single Co adatom on one pseudomorphic layer of Ag grown on Pt(111) by PBEsol (remark: the added element's arrangement is assumed) -> minimum adatom–Ag distance at the TS of the lowest-barrier hop 2.46 Å, adatom height at the transition state of the easiest hop, relative to the clean surface's outermost atom 1.89 Å, QTAIM (Bader) charge at the saddle point of the lowest-barrier hop 0.27 e, unsigned Hirshfeld spin moment of the adatom in the transition state for the easiest hop 2.18 μB
Al-terminated RuAl(100) with one Ru atom 1.3 Å below the surface replaced by N, N moves off-site on relaxation by RPBE on rescaled rev-vdW-DF2 geometries (remark: the same calculation in rev-vdW-DF2 missed its lab check on pure metals) -> formation energy of substitutional N at the Ru site relative to NH$_{3}$(g) − 3/2 H$_{2}$(g) and Ru(s) 1.47 eV, energy of the impurity at this site relative to the same kind of site 4.3 Å deep (negative means more stable here) -1.83 eV
reaction Hdmpd* → dmpd* + H* on Ru(10-15), Hdmpd: 2,4-dimethyl-1,3-pentadiene, dmpd: 2,4-dimethylpentadienyl by harmonic transition-state theory on rev-vdW-DF2 (remark: this method missed its lab check on barriers) -> log10 of the forward rate constant in s⁻¹ at 200 °C 11.8, log10 of the forward rate constant in s⁻¹ at 300 °C 11.9, log10 of the forward rate constant in s⁻¹ at 400 °C 12.0, log10 of the reverse rate constant in s⁻¹ at 300 °C, per site at unit coverages 5.5, log10 of the fraction of gas-phase collisions with the surface that lead to reaction at 300 °C 0.0
CoSi$_{2}$ (space group Fm$\bar{3}$m, No. 225), Si vacancy (VSi) by RPBE (remark: the same calculation in r2SCAN missed its lab check on diffusion in compounds) -> activation barrier for hopping 1.65 eV, activation enthalpy of diffusion, ΔH$_{f}$ + ΔH$_{m}$, at stoichiometry and 300 °C 3.69 eV
hydroxylated m-HfO$_{2}$($\bar{1}$11) with 2.3 terminal and 2.3 bridging OH groups per nm², band of the bend of OH bonded to Hf (mixed with the torsion of OH bonded to Hf; the higher in wavenumber of 2 such; one mode per cell) at the reacting site after the step Mo(CO)6 → Mo(CO)5* + CO, slab model with a cell area of 1.3 nm² by PBEsol (remark: not checked against measurements; the product may have lower forms; rough, from few k-points) -> integrated IR absorption intensity per cell, summed over both in-plane polarisations 220 km/mol
the gas-phase dissociation SiCl2(NCMe)⁻ (in loosely held pieces) → SiCl(NCMe) + Cl⁻, NCMe: acetonitrile by ωB97M-V//ωB97X-D3(BJ) (remark: not checked against measurements) -> D(0 K) 1.76 eV
grain boundary diffusion of Zn along the Σ5 (310)[001] symmetric tilt grain boundary in fcc Cu by PBEsol (remark: the same calculation in r2SCAN missed its lab check; may depend on the cell's width) -> Q along [1$\bar{3}$0] (formation + migration) 1.13 eV, activation energy in the easiest direction minus the bulk value -1.20 eV, activation enthalpy of s·δ·D$_{gb}$ relative to volume diffusion, lowest-energy direction -1.40 eV
the gas-phase dissociative ionization e⁻ + SiMe2(CF3) → SiMe2 + CF3⁺ + 2 e⁻ by PBE0-D3(BJ)//ωB97X-D3(BJ) (remark: not checked against measurements) -> E$_{th}$ (thermochemical, 0 K) 11.83 eV
reaction [InF$_{4}$(H$_{2}$O)$_{2}$]⁻ + F⁻ ⇌ [InF$_{5}$(H$_{2}$O)]²⁻ + H$_{2}$O in aqueous solution by ωB97M-V/SMD//B3LYP-D4 with 12 explicit outer waters (remark: this method missed its lab check; the method's mean absolute error on like measurements is 1.8 log units) -> base-10 logarithm of the binding constant K at 25 °C -0.3, standard reaction Gibbs energy at 25 °C 1.6 kJ mol⁻¹
wet-etch step in which aqueous F⁻ breaks the Ge-H bond of the germanium model cluster Ge(GeH$_{3}$)$_{2}$F-H, 3 extra explicit H2O, [etchant] = 1 M, associative pathway by r²SCAN-D4/SMD//B3LYP-D4 (remark: this method missed its lab check) -> Gibbs free energy of the reactant complex relative to the separated reactants at 25 °C 31.3 kJ mol⁻¹, Gibbs energy of the addition intermediate at 25 °C measured from the isolated reactants 19.4 kJ mol⁻¹, G(TS2) − G(separated reactants) for the Ge–H bond-breaking and H-transfer step at 25 °C 135.0 kJ mol⁻¹
CO adsorbed on Mo(110) by optB88-vdW//rev-vdW-DF2 (remark: the same calculation in rev-vdW-DF2 missed its lab check on binding energies) -> harmonic-oscillator adsorption free energy at 10 Pa, 200 °C -0.77 eV, harmonic-oscillator adsorption free energy at 10 Pa, 300 °C -0.53 eV, harmonic-oscillator adsorption free energy at 10 Pa, 400 °C -0.30 eV
amorphous InGaZnO$_{4}$ generated with a cooling rate of 270 K/ps, O atom (bonded to 2 In and 2 Zn at 1.99 to 2.12 Å), quenched, defect-free, sample ID 6 by HSE06 on r²SCAN geometries (remark: such values missed their lab check; a learned potential made the glass; the sign means little, as η is near 1) -> ¹⁷O NMR quadrupolar coupling parameter C_Q -2.76 MHz
m-Hf$_{0.5}$Zr$_{0.5}$O$_{2}$ (space group P21/c) with substitutional Al at 12.5% and Ti at 6.25% of cation sites plus charge-compensating vacancies at 3.12% of O sites, fully relaxed, single Hf$_{13}$Zr$_{13}$Al$_{4}$Ti$_{2}$O$_{62}$ SQS by r2SCAN (remark: not checked against measurements) -> pseudocubic short-axis length 5.084 Å, intermediate pseudo-cubic cell parameter 5.109 Å, largest of the three pseudocubic cell lengths 5.284 Å
Mo interstitial defect inside an unsupported 2H-MoS$_{2}$ monolayer with 4% in-plane biaxial tensile strain by r²SCAN+rVV10 -> charge state with the lowest formation energy at midgap E$_{F}$ 0.00 e
Ge–O scission in SiGe oxide by F⁻(aq) (cluster model: GeF$_{3}$-OSiH$_{3}$), 3 extra explicit H2O, [etchant] = 1 M, associative pathway by LC-ωPBE-D3(BJ)/SMD//B3LYP-D4 (remark: this method missed its lab check; the change with temperature is unreliable) -> per-bond log10 TST rate (rate in s⁻¹) for 1 M etchant at T = 80 °C 5.1
amorphous multicomponent oxide with In, Ga and Zn cations in a mole ratio of 1:1:4, Zn atom (bonded to 5 O; 2.49 Å from the defect) at interstitial H (charge -1; as a hydroxyl; nearest metals In at 2.4 Å, Zn at 2.5 Å, In at 2.6 Å, Zn at 2.6 Å and Ga at 3.5 Å) by LAK on r²SCAN geometries (remark: such values missed their lab check; a learned potential made the glass; it may ionize in a larger cell; metals trap two of the electrons, and in HSE06 such forms are almost never as stable as charge +1) -> zinc-67 quadrupolar coupling C_Q 12.0 MHz
an O vacancy with added 2 F near the interface of amorphous Al2O3 on amorphous InGaZnO4, 0.4 Å into the amorphous Al2O3 from interface 2 by HISS (remark: one site in one model; includes a wider rearrangement of the stack; an unsure charge correction; a lower structure may be missing; not checked against measurements) -> total binding energy with respect to 2 isolated F atoms (positive = stable), Fermi level at the a-InGaZnO$_{4}$ valence band edge 3.15 eV, binding energy of 2 F relative to free atoms (positive = bound), with the Fermi level at midgap of amorphous InGaZnO$_{4}$ 6.70 eV, E$_{b}$ relative to 2 free F atoms (positive if bound), E$_{F}$ at the CBM of a-InGaZnO$_{4}$ 10.26 eV
(0001) surface of wurtzite CoO bearing 5.7 bridging OH groups per square nanometre, representing cobalt native oxide, reaction MoCl5 → MoCl5* (between the inhibitors) at a full inhibitor layer of aniline (bound by aniline + OH* → C6H6N* + H2O; 3.6 per nm²), 1.40 nm² slab cell, gas phase at 10 Pa by transition-state theory on r²SCAN+rVV10 (remark: not checked against measurements; from a constrained structure, not a true saddle; its electronic state is in doubt; the adsorbed precursor is ionized, so this holds only at about one per cell; the top may be a constrained point on the way into the layer; with estimated vibrations) -> base-10 logarithm of the Arrhenius A factor for reaction from the adsorbed precursor state in s⁻¹ at 400 °C 12.5, log10(k/s⁻¹) from the adsorbed state at 400 °C 8.3
monoclinic (P21/c) Hf0.5Zr0.5O2 with uncompensated vacancies on 3.12% of the O sites, clamped to the polar phase's (001) plane at +2% biaxial strain, in its own lowest orientation, one quasi-random Hf16Zr16O62 cell by r2SCAN (remark: not checked against measurements) -> average low-frequency dielectric constant at constant strain 19.1, static relative permittivity perpendicular to the film, strain fixed, long and twofold axes in-plane 21.8, average ion-clamped dielectric constant ε$_{∞}$ 5.08, lowest principal static dielectric constant at constant strain 16.0, intermediate principal component of the static permittivity tensor (clamped) 19.3, highest principal static k value at fixed strain 21.8
Si(100)-(2×1), with one H on each dimer atom, Hf atom (in HfI3; bonded to 3 I, and to Si of the surface) of the adsorbed product of the step Si-H* + HfI4 → Si-HfI3* + HI, coverage 0.85 per nm² by r²SCAN on r²SCAN+rVV10 geometries (remark: the product may have lower forms) -> ground-state QTAIM charge of Hf 1.82 e
hexagonal ZnO (P63mc) with Nb substituting for 2.78% of the Zn atoms (1.2×10²¹ cm⁻³), periodic array of neutral dopants, at the undoped r2SCAN lattice, site symmetry m, no spin-orbit coupling by r2SCAN (remark: the same calculation in HSE06 missed its lab check; another form is close in energy, and other methods may prefer it; dopant states pin the Fermi level, so the carrier count is an estimate) -> calculated E$_{g}$(doped) − E$_{g}$(undoped), taken between host-like band edges 0.003 eV
cubic Y$_{2}$O$_{3}$ (space group Ia$\bar{3}$, No. 206), interstitial Cl (Cl$_{i}$) diffusion, path: the lowest for long-range travel, charge -1 by PBEsol (remark: a rival form or path lies close; not checked against measurements) -> ΔP$_{min}$, lowest principal value of the transition-state elastic dipole tensor less the orientational average of the ground-state one (P > 0 for expansion) -1.9 eV, intermediate principal value of the saddle-point elastic dipole tensor relative to the orientation-averaged ground state (positive = expansive) 1.1 eV, largest eigenvalue of ΔP$_{ij}$ = P$_{ij}$(saddle) − ⟨P$_{ij}$(ground state)⟩ averaged over orientations (positive for lattice expansion) 7.1 eV
aqueous oxidation of the Si-As bond of SiH2(OH)-AsH2 (a cluster model of arsenic-doped silicon) by H2O2, reactants plus 3 explicit H2O, etchant conc. 1 M, multistep oxidative route by ωB97M-V/C-PCM//B3LYP-D4 (remark: this method missed its lab check; in ωB97M-V/SMD it lies below a neighboring minimum, so is no barrier from that side) -> Gibbs free energy of the first transition state (Si-O bond formation and H transfer) relative to the separated reactants at 25 °C 63.3 kJ mol⁻¹
Hf$_{0.5}$Zr$_{0.5}$O$_{2}$, tetragonal, S.G. P42/nmc, 6.25% of cation sites occupied by Sn, fully relaxed, single Hf$_{15}$Zr$_{15}$Sn$_{2}$O$_{64}$ SQS by HSE06 on r²SCAN+rVV10 geometries (remark: not checked against measurements) -> highest occupied level relative to that of the polar Pca2_1 phase, aligned at the anions -0.15 eV, conduction-band offset relative to the polar Pca21 phase (anion-aligned) 0.16 eV
(0001)-oriented β-Si$_{3}$N$_{4}$ with 6.0 NH$_{2}$ and 6.0 NH surface species per nm², band of the C-H stretch of CH3 bonded to N (the highest in wavenumber of 3 such; 3 modes per cell) at the reacting site after the step N-H* + Hf(NMe2)4 → N-Hf(NMe2)3* + HNMe2, slab model with a cell area of 1.5 nm² by rev-vdW-DF2 (remark: the product may have lower forms) -> avg. bond length (stretching bonds) 1.101 Å
bulk Si (Fd-3m) containing Te_Si defects at a site fraction of 1.85% (9.2×10²⁰ cm⁻³), neutral dopants arranged periodically, fixed undoped r2SCAN cell, without spin-orbit interaction by r2SCAN (remark: not checked against measurements) -> number of conduction electrons per impurity atom 2
TiSi$_{2}$ (110) (space group Fddd, No. 70), outer planes as cut: Si2/Ti2/Si2/Si2 at depths of 0.0/0.7/1.4/2.1 Å, axes: 4.8 × 8.3 × 8.5 Å by RPBE//rev-vdW-DF2 (remark: not checked against measurements) -> work function Φ 4.00 eV [observed: TiSi2 (Fddd): work function 3.95 eV]
initially clean MgO(100) with 11.4 adsorbed HF molecules per nm², removal of one surface atom as H2O(g), in-plane supercell area: 1.41 nm2 by r²SCAN+rVV10 (remark: not checked against measurements; a rebuilt layer, which a real surface needn't reach; an upper bound) -> energy of removal at the most favourable site found, using surface ligands where any are needed 4.00 eV
bare Cu$_{2}$O(111) surface, ordered monolayer of the phosphonic acid C6H2F5O3P (R-PO(OH)2 → RPO3H* + H*, R = pentafluorophenyl, H* on a surface anion) by BEEF-vdW on rev-vdW-DF2 geometries (remark: not checked against measurements; a non-stoichiometric surface may be more stable; a small difference, which magnifies errors; at one density or more, includes a rearrangement of the surface; at one density or more, a proton has passed between the heads, so the equation gives their average form) -> differential reaction energy per molecule from 2.15 to 3.23 molecules/nm² (negative = favorable) -2.9 eV
atomic Cl adsorbed on graphite(0001), 0.77 adsorbates per nm² by RPBE-D3//r²SCAN+rVV10 (remark: not checked against measurements) -> ΔE$_{ads}$ (negative means binding) -0.96 eV, E$_{ad}$ referenced to 0.5 Cl$_{2}$ 0.33 eV
polar orthorhombic (Pca21) Hf$_{0.5}$Zr$_{0.5}$O$_{2}$ with Ce on 6.25% of the cation sites, (001) epitaxial film, -1% biaxial strain, alloy modeled by one Hf$_{15}$Zr$_{15}$Ce$_{2}$O$_{64}$ SQS by r²SCAN+rVV10 -> average volume per cation 33.54 Å3, avg. polar displacement of anions vs. ideal fluorite lattice sites 0.286 Å, in-plane film stress, averaged over the two in-plane directions (tensile > 0) -4.7 GPa
*BH$_{2}$F → *BHF + *H over W(110) by optB88-vdW//rev-vdW-DF2 (remark: the same calculation in rev-vdW-DF2 missed its lab check) -> barrier height from the adsorbed reactant to the transition state 0.09 eV, transition-state energy referenced to the vapour-phase reactant -1.97 eV